DFT results

PET-MAD-S 1.6 (machine-learned potential) gives rhombohedral CdSiAs2 (R3m) (remark: without LO-TO splitting) an ω_max(Γ) of 434 1/cm.
PBEsol predicts that HgZn5STe5 (P3m1) (remark: without LO-TO splitting) has an ω_max(Γ) of 308 1/cm.